Simulation summary

Zn2Ga2O5 (space group #160) / Boltzmann equation in r²SCAN / fraction of the phonon thermal conductivity carried by interband tunneling at 300 K (r2SCAN BTE): 4.00 % / r2SCAN Boltzmann-transport lattice thermal conductivity anisotropy (highest/lowest direction) at 300 K: 1.18 / κ_lat along the lowest-conductivity axis (T = 300 K, r²SCAN): 9.20 W/mK / average phonon linewidth-to-frequency ratio at 300 K from the Boltzmann transport equation with r2SCAN: 3.00 % / orientation-averaged phonon thermal conductivity at 300 K from r²SCAN Boltzmann transport calculations: 10.26 W/mK
Ga4GeSb2Te (space group #121) / Boltzmann equation in r²SCAN+rVV10 / fraction of the phonon thermal conductivity carried by interband tunneling at 300 K (r2SCAN BTE): 1.00 % / r2SCAN Boltzmann-transport lattice thermal conductivity anisotropy (highest/lowest direction) at 300 K: 1.14 / lowest directional κL at 300 K (r2SCAN, phonon BTE): 12.33 W/mK / average phonon linewidth-to-frequency ratio at 300 K from the Boltzmann transport equation with r2SCAN: 0.80 % / orientation-averaged phonon thermal conductivity at 300 K from r²SCAN Boltzmann transport calculations: 13.46 W/mK